DFT results

Ba₃SrIn₂Ta₂O₁₂ (Pn-3m) was studied in r2SCAN meta-GGA, where its density equals 7.53 g/cm^3, its decomposition energy ΔEd (compound minus competing phases) equals 11 meV per atom and its cohesive energy equals 6.10 eV per atom.